According to PBE+D3(BJ), a 2D sheet of Cu1 O4 Sn3 (Pmm2) (layer count 3) has a cleaving energy of 0.47 J/m2.
At the PBE+D3(BJ) level, a 2D sheet of S2 Se2 Ta1 W1 (Pm) (layer count 2) shows a cleaving energy of 0.62 J/m2.